First-principles data

We ran rev-vdW-DF2 on the band of the symmetric C-H stretch of CH3 bonded to Sn (2 modes per cell) at the reacting site after the step O-SnMe3* + H2O → O-SnMe2(OH)* + CH4 (earlier: SnMe4 binds at O-H and loses Me as CH4) on amorphous InGaZnO4 surface with 6.9 OH groups per nm² (1.2 nm² surface cell) (remark: such values missed their lab check in r2SCAN+rVV10; one small patch, and a learned potential made the glass; the product may have lower forms) and found that its harmonic freq. (intensity-weighted avg.) is 2947 cm⁻¹. We ran PBEsol at r²SCAN's lattice on Al on Zn's site next to Cu on Zn's site in wurtzite ZnO (P63mc) (charge 0, C1 symmetry, local vibrational mode: the 3rd highest of 7) (remark: its lab check passed, but had no case like this; the structure may be metastable in r2SCAN) and found that its harmonic vibrational frequency is 648 cm⁻¹. When the band of the O-H stretch of weakly hydrogen-bonded OH bonded to Si (the lower in wavenumber of 2 such; one mode per cell) at the reacting site after the step O-H* + HfCp2Me2 → O-Hf(C5H5)2Me* + CH4 on α-cristobalite SiO2(101) surface with 4.9 single silanol groups per nm² (1.6 nm² surface cell) is calculated with r²SCAN+rVV10 (remark: such values missed their lab check in r2SCAN+rVV10; the product may have lower forms), the harmonic frequency is 3635 cm⁻¹ and the harmonic frequency of the deuterated isotopologue (D replacing H) is 2648 cm⁻¹. When Be on In's site next to N on P's site in zinc-blende InP (F-43m) (charge +2, Cs symmetry, local vibrational mode: the 3rd highest of 9 found about its light atoms, an asymmetric P-Be-P stretch) is calculated with PBEsol at r²SCAN's lattice, the harmonic wavenumber for a supercell of 64 lattice sites with single-k-point sampling is 581 cm⁻¹.